Simulation summary

monoclinic Al2CCe2Ru2 (C2/m, monoclinic) by r2SCAN meta-GGA → magnetic moment per atom 0.2 Bohr magnetons per atom